Computed values

NpIBrF in R3m by r2SCAN+rVV10 → magnetization 0.42 T
ZrFeCoSi2 in I-4m2 by r2SCAN → stiffness coefficient c$_{11}$ 341 GPa, stiffness coefficient c$_{12}$ 133 GPa, stiffness coefficient c$_{13}$ 125 GPa, stiffness coefficient c$_{33}$ 337 GPa, stiffness coefficient c$_{44}$ 122 GPa, stiffness coefficient c$_{66}$ 141 GPa